Calculations on a surface Zn atom (bonded to H and 3 O; 1.0 Å below the adsorbate-free surface's top heavy atom) beside reacted SiH4 (split into SiH3 (on O) and H (on Zn)) on hydroxylated wurtzite ZnO(0001), with 5.6 bridging OH per nm² (coverage 0.92 per nm²) with HSE06 ΔSCF on r2SCAN+rVV10 geometries (remark: its lab check passed, but had no case like this; the slab has an unscreened polarization field; the slab's own field lowers the top's lines by roughly 0.2 eV against the substrate's; other products may be lower) yield a XPS chemical shift of Zn 2p3/2 from the substrate component of -0.13 eV.